{"formula": "LiHfRhPb", "sg": "F-43m", "xc": "LDA", "C44 [GPa]": 84.28, "Poisson's ratio (Voigt–Reuss–Hill average)": 0.311, "aggregate compressional wave velocity VP [km s⁻¹]": 4.214, "speed of sound (shear waves, polycrystal) [km s⁻¹]": 2.208, "θD^el [K]": 289.5}
{"formula": "F6 In1 Sr1", "sg": "Fm-3m, cubic", "xc": "LDA", "heat of formation [eV per atom]": -2.8}
{"formula": "Al2 O1 S5 Si2", "sg": "Cm, monoclinic", "xc": "SevenNet-0 (machine-learned potential)", "speed of sound (shear waves, polycrystal) [km s⁻¹]": 3.378, "θD^el [K]": 425.1}
{"formula": "Ca1 Pt2 Y1", "sg": "P4/mmm, tetragonal", "case": "under uniaxial strain of +1.5% in the [001] direction", "xc": "HSE06", "lowest zone-centre optic mode frequency (negative when imaginary) [cm⁻¹]": 69.03}